DFT results

LAK on r²SCAN geometries predicts that an O atom (bonded to 1 Ga and 2 Zn; 1.81 Å from the defect) at interstitial H (charge +1; as a hydroxyl; nearest metals Zn at 2.3 Å, Zn at 2.6 Å, Zn at 2.6 Å, Zn at 2.7 Å and Ga at 2.8 Å) in glassy InGaZnO4 (remark: such values missed their lab check; a learned potential made the glass; the sign means little, as η is near 1) has a ¹⁷O NMR quadrupolar coupling parameter C_Q of -4.93 MHz. LAK on r²SCAN geometries predicts that an O atom (neighbours Ga at 1.84 Å (which has 4 O), Zn at 1.94 Å (3 O), In at 2.10 Å (6 O); 2.87 Å from the defect) at interstitial H (charge -1; as H on metal; nearest metals Zn at 1.6 Å, Zn at 1.7 Å, In at 2.6 Å, Ga at 2.9 Å and Zn at 3.2 Å) in amorphous indium gallium zinc oxide with an atomic ratio of In:Ga:Zn = 2:1:1 (remark: such values missed their lab check; a learned potential made the glass; usually not the lowest form at this charge; includes a lasting rearrangement of the glass; the sign means little, as η is near 1) has a ¹⁷O NMR quadrupolar coupling parameter C_Q of 3.93 MHz and an EFG asymmetry parameter η of 0.98. LAK on r²SCAN geometries predicts that an O atom (bonded to 3 In and 1 Ga at 1.97 to 2.25 Å) in amorphous indium gallium zinc oxide with an atomic ratio of In:Ga:Zn = 2:2:1 (pristine structure from quench run 8) (remark: such values missed their lab check; a learned potential made the glass) has a ¹⁷O NMR quadrupolar coupling parameter C_Q of 1.06 MHz.